First-principles data

DFT (r2SCAN) run on MgZr2Sn in P4/mmm finished: mean Bader effective charge QB of Zr = 0.33 e, mean Bader effective charge QB of Sn = -1.99 e
DFT (r2SCAN) run on CaCuCrS3 in P2_1/m, #11 finished: mean Bader effective charge QB of Ca = 1.52 e, mean Bader effective charge QB of Cu = 0.40 e, mean Bader effective charge QB of Cr = 1.41 e, mean Bader effective charge QB of S = -1.11 e
DFT (r2SCAN) run on Ba2Mg12Ag5 in R-3m, #166 finished: mean Bader effective charge QB of Ba = 1.02 e, mean Bader effective charge QB of Mg = 0.94 e, mean Bader effective charge QB of Ag = -2.66 e
DFT (r2SCAN) run on UCu4Al8 in I4/mmm finished: mean Bader effective charge QB of U = 1.02 e, mean Bader effective charge QB of Cu = -1.36 e, mean Bader effective charge QB of Al = 0.55 e
DFT (r2SCAN) run on Pd4Cu5Ge in P-1, #2 finished: mean Bader effective charge QB of Pd = -0.32 e, mean Bader effective charge QB of Cu = 0.17 e, mean Bader effective charge QB of Ge = 0.41 e
DFT (r2SCAN) run on Pt2CuZn8 in Immm, #71 finished: mean Bader effective charge QB of Pt = -1.18 e, mean Bader effective charge QB of Cu = -0.15 e, mean Bader effective charge QB of Zn = 0.31 e
DFT (r2SCAN) run on Sr2Au4Zn2Ga in I4/mmm, #139 finished: mean Bader effective charge QB of Sr = 1.44 e, mean Bader effective charge QB of Au = -0.91 e, mean Bader effective charge QB of Zn = 0.20 e, mean Bader effective charge QB of Ga = 0.35 e
DFT (r2SCAN) run on GdPdAl in P-62m finished: mean Bader effective charge QB of Gd = 1.48 e, mean Bader effective charge QB of Pd = -2.19 e, mean Bader effective charge QB of Al = 0.71 e
DFT (r2SCAN) run on TaRhPd in Cmcm, #63 finished: mean Bader effective charge QB of Ta = 1.51 e, mean Bader effective charge QB of Rh = -0.98 e, mean Bader effective charge QB of Pd = -0.53 e
r2SCAN+rVV10 run on CeBiOS2 in P4/nmm, #129 finished: mean Bader effective charge QB of Ce = 2.13 e, mean Bader effective charge QB of Bi = 1.26 e, mean Bader effective charge QB of O = -1.29 e, mean Bader effective charge QB of S = -1.05 e
DFT (r2SCAN) run on LiPbLuSe3 in C2/m, #12 finished: mean Bader effective charge QB of Li = 0.89 e, mean Bader effective charge QB of Pb = 1.04 e, mean Bader effective charge QB of Lu = 1.92 e, mean Bader effective charge QB of Se = -1.29 e
DFT (r2SCAN) run on MgCdS2 in P-4m2, #115 finished: mean Bader effective charge QB of Mg = 1.68 e, mean Bader effective charge QB of Cd = 0.94 e, mean Bader effective charge QB of S = -1.31 e
DFT (r2SCAN) run on Pd3Pt2Al in Cmmm, #65 finished: mean Bader effective charge QB of Pd = -0.25 e, mean Bader effective charge QB of Pt = -0.65 e, mean Bader effective charge QB of Al = 2.03 e
r2SCAN+rVV10 run on Li2BaThBr8 in P2/m finished: mean Bader effective charge QB of Li = 0.91 e, mean Bader effective charge QB of Ba = 1.59 e, mean Bader effective charge QB of Th = 2.47 e, mean Bader effective charge QB of Br = -0.73 e
DFT (r2SCAN) run on NiZnGe in P4/nmm, #129 finished: mean Bader effective charge QB of Ni = -0.22 e, mean Bader effective charge QB of Zn = 0.37 e, mean Bader effective charge QB of Ge = -0.15 e
DFT (r2SCAN) run on V2RhPt5 in Pbam, #55 finished: mean Bader effective charge QB of V = 1.38 e, mean Bader effective charge QB of Rh = -0.16 e, mean Bader effective charge QB of Pt = -0.52 e
DFT (r2SCAN) run on TaBe12 in I4/mmm, #139 finished: mean Bader effective charge QB of Ta = 0.47 e, mean Bader effective charge QB of Be = 0.94 e
DFT (r2SCAN) run on 3R-lithium titanium disulfide finished: mean Bader effective charge QB of Li = 0.90 e, mean Bader effective charge QB of Ti = 1.73 e, mean Bader effective charge QB of S = -1.32 e
DFT (r2SCAN) run on Cm3Si2S8I in C2/c, #15 finished: average Bader charge of Cm = 1.92 e, mean Bader effective charge QB of Si = 2.73 e, mean Bader effective charge QB of S = -1.33 e, mean Bader effective charge QB of I = -0.58 e
DFT (r2SCAN) run on Ca3SbN in P6_3/mmc, #194 finished: mean Bader effective charge QB of Ca = 1.37 e, mean Bader effective charge QB of Sb = -2.15 e, mean Bader effective charge QB of N = -1.96 e
DFT (r2SCAN) run on Fr3ZnF6 in Fm-3m, #225 finished: mean Bader effective charge QB of Fr = 0.95 e, mean Bader effective charge QB of Zn = 1.68 e, mean Bader effective charge QB of F = -0.76 e
DFT (r2SCAN) run on CsTl2In3F12 in R-3m, #166 finished: mean Bader effective charge QB of Cs = 0.93 e, mean Bader effective charge QB of Tl = 0.89 e, mean Bader effective charge QB of In = 2.21 e, mean Bader effective charge QB of F = -0.78 e
DFT (r2SCAN) run on La5GdN6 in P1, #1 finished: mean Bader effective charge QB of La = 1.80 e, mean Bader effective charge QB of Gd = 1.85 e, mean Bader effective charge QB of N = -1.81 e
DFT (r2SCAN) run on MgTi2Ir2 in P4/mbm, #127 finished: mean Bader effective charge QB of Mg = 1.48 e, mean Bader effective charge QB of Ti = 1.49 e, mean Bader effective charge QB of Ir = -2.23 e